Calculated properties

Compound	Space group	Case	expt.	Functional	Energy of formation [eV/atom]
HfNiGa	P-62m, no. 189	-	-	PBE	-0.63
LaOI	R-3m, no. 166	-	-	r²SCAN+rVV10	-2.96
Y2Te3	Fddd, no. 70	-	-	r2SCAN	-1.70
Ca2AgFeO6	P2_1/c, no. 14	-	-	r²SCAN+U	-1.78
magnesite (MgCO3)	R-3c, no. 167	-	formation enthalpy -268 kcal/mol (298 K)	r²SCAN+U	-2.30
FeCo2Be	P4/mmm, no. 123	-	-	r2SCAN	-0.17
FeNi3Be4	P4/mmm, no. 123	-	-	r2SCAN	-0.37
cubic perovskite AgMgF3	-	-	-	HSE06	-2.65
monoclinic La2NiMnO6	-	-	-	HSE06	-2.69
Co5H	P-1, no. 2	-	-	r2SCAN	0.05
CsAu3Se2	P-3m1, no. 164	-	-	r²SCAN+rVV10	-0.48
ScCu2C2	P-3m1	-	-	r2SCAN	0.27
Cs3CuO3	P63/m	-	-	r²SCAN+rVV10	-1.19
Li2AgAsSe4	I-42m, no. 121	-	-	PBEsol	-0.47
U3SnO	Pm-3m, no. 221	-	-	PBE	-0.76
UHf2B4	Immm, no. 71	no spin	-	r2SCAN	-0.61